Crystal & Case & Functional & Remark & Result \\
\hline
reaction Mo(CH2CHCH2)Cp(CO)2* + O* → MoCp(CO)2* + CH2CH(CH2)O* on Mo(321) precovered with 10.8 O per nm² & in-plane cell area 1.67 nm² & harmonic transition-state theory on rev-vdW-DF2 & this method missed its lab check on clean surfaces' barriers; an adsorbed state may be short-lived; it may split as it lands; the barrier may be far too high, as the path may not begin at the reactant's lowest pose; the surface itself rearranges; the program warned about an electronic state; the layer rearranges into a higher form than its reference, and a lower one may exist; the path's real top is probably higher; only an estimate, as no saddle converged; may be too fast, as any rise to the separated fragments isn't counted; further bonds break past the saddle & common logarithm of the rate constant of the forward reaction in s⁻¹ per site, at 200 °C and unit coverages -34.3; common logarithm of the rate constant of the forward reaction in s⁻¹ per site, at 300 °C and unit coverages -26.3; common logarithm of the rate constant of the forward reaction in s⁻¹ per site, at 400 °C and unit coverages -20.6 \\
dissociation of adsorbed Rh(CH$_2$CHCH$_2$) into adsorbed Rh(CH$_2$CHCH) and H on Rh(100) & - & harmonic transition-state theory on rev-vdW-DF2 & this method missed its lab check on barriers & log10(k$_1$/s⁻¹), forward step, T = 200 °C 10.1; log10(k$_1$/s⁻¹), forward step, T = 300 °C 10.6; log10(k$_1$/s⁻¹), forward step, T = 400 °C 10.9; log10 of the reverse reaction rate per site in s⁻¹ at unit coverages and 300 °C 8.7 \\
the reaction Ir(cyclo[C(CH2CH2)CHCHCHCH])* → Ir* + cyclo[C(CH2CH2)CHCHCHCH]* on Ir(100) & - & harmonic transition-state theory on rev-vdW-DF2 & this method missed its lab check on barriers; an adsorbate's ring lies on the surface, and has nearly left its metal; the surface itself rearranges; the barrier may be far too high, as the path may not begin at the reactant's lowest pose; only an estimate, as no saddle converged & log10(k$_1$/s⁻¹), forward step, T = 200 °C 4.9; log10(k$_1$/s⁻¹), forward step, T = 300 °C 6.2; log10(k$_1$/s⁻¹), forward step, T = 400 °C 7.1 \\
reaction Ru(PhEt)(chd)* → Ru(PhEt)* + chd* on Ru(10-15) precovered with 1.2 PhEt per nm² & 1.69 nm² cell, PhEt: ethylbenzene, chd: 1,3-cyclohexadiene & harmonic transition-state theory on r2SCAN+rVV10//rev-vdW-DF2 & the same calculation in rev-vdW-DF2 missed its lab check on clean surfaces' barriers; an adsorbate's ring lies on the surface, and has nearly left its metal; close to its periodic image, so may depend on the cell's size; may be too fast, as any rise to the separated fragments isn't counted & log10(k$_1$/s⁻¹), forward step, T = 200 °C 7.6; log10(k$_1$/s⁻¹), forward step, T = 300 °C 8.5; log10(k$_1$/s⁻¹), forward step, T = 400 °C 9.2 \\